Simulation summary

When Ti(Si)-C(Si) in 4H-SiC (space group P6_3mc) (4H polytype, charge -1, spin 1/2, on the quasi-cubic site of Si and the quasi-cubic site of Si, about C1 symmetry, nucleus: Si with 4 C at 1.84 to 1.91 Å, 3.01 Å from the atom with the most spin) is calculated with HSE06 (remark: rough, as it's sensitive to the k-mesh; the isotropic part lacks core polarization), the eigenvalue of A(²⁹Si) closest to zero is -11.7 MHz, the ²⁹Si principal hyperfine coupling constant (intermediate in magnitude) is -12.2 MHz and the largest-magnitude principal value of the ²⁹Si hyperfine tensor is -12.6 MHz.
When O(N)-Al(Si) in sinoite (Si2N2O) (charge +1, spin 1/2, about C1 symmetry, nucleus: Si with 1 O at 1.60 Å and 3 N at 1.70 to 1.76 Å, 1.76 Å from the atom with the most spin) is calculated with HSE06 (remark: the isotropic part lacks core polarization), the eigenvalue of A(²⁹Si) closest to zero is 24.3 MHz, the ²⁹Si principal hyperfine coupling constant (intermediate in magnitude) is 24.8 MHz and the largest-magnitude principal value of the ²⁹Si hyperfine tensor is 25.1 MHz.
When Zn(Si)-Bi(Si) in diamond cubic Si (charge 0, spin 1/2, about Cs symmetry, nucleus: Si with 4 Si at 2.35 to 2.36 Å, 6.05 Å from the atom with the most spin, mean of 2 alike) is calculated with HSE06 (remark: probably depends on the cell's size; the isotropic part lacks core polarization), the eigenvalue of A(²⁹Si) closest to zero is -2.16 MHz, the ²⁹Si principal hyperfine coupling constant (intermediate in magnitude) is -2.51 MHz and the largest-magnitude principal value of the ²⁹Si hyperfine tensor is -14.1 MHz.